First-principles data

half-Heusler IrZrAs, at 600 K by r2SCAN -> 3rd-order/2nd-order force ratio in percent for thermal displacements with classical statistics 18, four-phonon percentage of the total scattering rate of heat-carrying phonons 8, percentage contribution of tunneling to thermal conductivity 1
rhombohedral TiIn2MgO6 (R3), at 600 K by r2SCAN -> 3rd-order/2nd-order force ratio in percent for thermal displacements with classical statistics 22, four-phonon percentage of the total scattering rate of heat-carrying phonons 9, percentage contribution of tunneling to thermal conductivity 16
Zn2SiO4 (I-42d), at 600 K by r2SCAN -> 3rd-order/2nd-order force ratio in percent for thermal displacements with classical statistics 21, four-phonon percentage of the total scattering rate of heat-carrying phonons 13, percentage contribution of tunneling to thermal conductivity 9
UVO5 (Pbcm), at 300 K by r2SCAN+U -> 3rd-order/2nd-order force ratio in percent for thermal displacements with classical statistics 14, four-phonon percentage of the total scattering rate of heat-carrying phonons 7, percentage contribution of tunneling to thermal conductivity 9
cubic Cr4InMgSe8 (F-43m), at 600 K by r2SCAN -> 3rd-order/2nd-order force ratio in percent for thermal displacements with classical statistics 27, four-phonon percentage of the total scattering rate of heat-carrying phonons 8, percentage contribution of tunneling to thermal conductivity 7
orthorhombic neodymium scandate (Pnma), at 300 K by r2SCAN -> 3rd-order/2nd-order force ratio in percent for thermal displacements with classical statistics 14, four-phonon percentage of the total scattering rate of heat-carrying phonons 11, percentage contribution of tunneling to thermal conductivity 8
cubic zirconium oxysulfide, at 300 K by r2SCAN -> 3rd-order/2nd-order force ratio in percent for thermal displacements with classical statistics 13, four-phonon percentage of the total scattering rate of heat-carrying phonons 3, percentage contribution of tunneling to thermal conductivity 2
niobium gallium carbide MAX phase (P63/mmc), at 300 K by r2SCAN -> 3rd-order/2nd-order force ratio in percent for thermal displacements with classical statistics 13, four-phonon percentage of the total scattering rate of heat-carrying phonons 5, percentage contribution of tunneling to thermal conductivity 1